{"formula": "CaPtBr6", "sg": "R-3", "xc": "PET-OMat-S (machine-learned potential)", "bulk modulus [GPa]": 19}